Q: What does r2SCAN give for Pd2Cu2InSn in I4mm (+0.8% biaxial strain in the (110) plane)?
A: The relative change in the (110) interplanar spacing is -0.683 %.